Calculated properties

| crystal | case | method | remark | change in harmonic wavenumber upon deuteration at the defect's H site [1/cm] | harmonic frequency ratio r = ω(H)/ω(D) for deuterium substitution of the defect's hydrogen | change in harmonic vibrational frequency on ¹⁸O labelling of one ¹⁶O lying 0.99 Å from the H of the defect [1/cm] |
|---|---|---|---|---|---|---|
| cubic Y2O3 | H_i–O_i complex, charge +1, C1 symmetry, local vibrational mode: the highest of 4, mainly a stretch of O-H | r2SCAN | the structure may be metastable in r2SCAN; rough, as the stretch pulls hard on its neighbours | -901.8 | 1.373 | -11.0 |